Computed values

When the neutral strontium vacancy in strontium magnesium hydride Sr₂MgH₆ (P3̄m1, #164) (27-atom cell, from the pure elements) is calculated with PBE+D3(BJ) (remark: doubtful: it includes the strain energy of another functional's geometry), the formation energy is 6.2 eV.
When the neutral tellurium vacancy (site 2 of 3) in Se₅Te₃W₄ (Pm, #6) (24-atom cell, from the pure elements) is calculated with rev-vdW-DF2, the formation energy is 2.6 eV.
When neutral copper on the niobium site in sulvanite Cu₃NbS₄ (32-atom cell, from the pure elements) is calculated with GGA-PBE (remark: doubtful: it includes the strain energy of another functional's geometry), the formation energy is 4.8 eV.
We ran GGA-PBE on the neutral aluminum vacancy in Mo-Al compound MoAl₂ (P4/mmm, #123) (under +0.75% of biaxial strain in the (001) plane, 48-atom cell, Mo-rich) and found that its formation energy is 3.2 eV.
We ran PBE+D3 on neutral lithium on the silicon site (next to 3 Li and 4 Si) in lithium zinc silicide Li₂ZnSi₃ (Cm, #8) (24-atom cell, from the pure elements) (remark: doubtful: it includes the strain energy of another functional's geometry) and found that its formation energy is 0.2 eV.
We ran GGA-PBEsol on a neutral He interstitial in TiO2-II (Pbcn) (24-atom cell, O-rich) and found that its formation energy is 1.7 eV.
We ran PET-MAD-S 1.6 (machine-learned potential) on the neutral gallium vacancy in a sheet of gallium telluride GaTe (36-atom cell, Te-rich) and found that its formation energy is 1.1 eV.
When neutral interstitial oxygen in scandium indium nitride Sc₄InN₅ (C2/m, #12) (30-atom cell, from the pure elements) is calculated with GGA-PBEsol, the formation energy is 0.8 eV.
We ran r2SCAN+D3(BJ)-ATM on neutral interstitial copper in AsGa₂P (Pm, #6) (24-atom cell, from the pure elements) and found that its formation energy is 2.3 eV.
When the neutral nitrogen vacancy (site 3 of 8) in Ge₃N₈Si₃ (P3, #143) (28-atom cell, from the pure elements) is calculated with PET-OMat-S (machine-learned potential), the formation energy is 4.8 eV.
When neutral cadmium on the mercury site in cadmium mercury tin sulfide CdHgSnS₄ (I4̄, #82) (35-atom cell, from the pure elements) is calculated with GGA-PBE, the formation energy is -1.0 eV.
When the neutral tellurium vacancy (next to 6 Ge) in Ge₂Sc₂Te₅ (P3̄m1, #164) (36-atom cell, from the pure elements) is calculated with rev-vdW-DF2, the formation energy is 2.4 eV.
When neutral gallium on the yttrium site in Y-Ga compound YGa₂ (P6/mmm, #191) (24-atom cell, Ga-rich) is calculated with RPBE (remark: doubtful: it includes the strain energy of another functional's geometry), the formation energy is 1.5 eV.
When neutral niobium on the tantalum site in tantalum niobium carbide TaNbC₂ (Pmm2, #25) (32-atom cell, from the pure elements) is calculated with SevenNet-0 (machine-learned potential), the formation energy is 0.2 eV.
When a neutral In-on-As antisite (next to 4 In) in In2GaAlAs4 (R3m) (32-atom cell, from the pure elements) is calculated with r²SCAN (remark: doubtful), the formation energy is 2.1 eV.
We ran r²SCAN on the neutral arsenic vacancy (site 2 of 3) in As₅Ga₃In₃P (Pmm2, #25) (24-atom cell, from the pure elements) and found that its formation energy is 3.0 eV.